Calculated properties

## tetragonal Rb2AgAuH6 (I4/mmm, No. 139), (100) surface plane, 8.7 Å film
WC results
remark: doubtful: it includes the strain energy of another functional's geometry
surface energy σ: 0.2 J/m2

## layered perovskite Sr2RuO4 (I4/mmm, No. 139), (100) surface plane, 5.7 Å film
DFT-r2SCAN results
vacuum work function: 3.4 eV

## cubic Laves phase TaCr2, magnesium-for-tantalum substitution (Mg_Ta), 1 in 8
MS1 results
remark: doubtful: it includes the strain energy of another functional's geometry
ΔE_sub: 1.1 eV

## trigonal Y3Zn2Ag (P-3m1, No. 164)
DFT (LDA) results
calculated band-gap energy: 0.0 eV

## Pd2Ni3 (R-3m)
EAM (force field) results
remark: without LO-TO splitting
highest optical phonon frequency at Γ: 285 cm^-1

## Ca3MgPd8 (P1), neutral Ca vacancy (next to 4 Ca and 12 Pd), 36-atom cell, from the pure elements
MS0 results
remark: doubtful: it includes the strain energy of another functional's geometry
energy of formation: 2.4 eV

## MgHfPtPd (F-43m), (110) surface, 6.8 Å film
DFT-PBEsol results
density of states within about 0.2 eV of the Fermi energy: 0.623 states/eV per atom

## monoclinic Sr2SnF8 (C2/m, No. 12), antimony-for-tin substitution (Sb_Sn), 1 in 4
DFT-r2SCAN results
cell spin magnetic moment: 1 Bohr magnetons
maximum spin magnetic moment on a single atom: 0.226 Bohr magnetons

## BaZnGe3 (I4mm), Au substituting for Zn, 1 in 5
WC results
remark: doubtful: it includes the strain energy of another functional's geometry
ΔE_sub: -0.5 eV

## tetragonal SrIn4Ga3 (P4/mmm, No. 123), neutral indium-on-gallium antisite (In_Ga) (8-fold site), 32-atom cell, from the pure elements
DFT-r2SCAN results
energy of formation: 0.2 eV

## La4AsPSe2 (C2)
AM05 results
remark: doubtful: it includes the strain energy of another functional's geometry
formation energy from the elements: -1.8 eV atom⁻¹

## ZrFe12 (Immm), neutral N interstitial, 26-atom cell, Fe-rich
DFT-PBEsol results
remark: doubtful: it relaxed to a cell whose proportions differ from the given one's by over 8%
energy of formation: -1.3 eV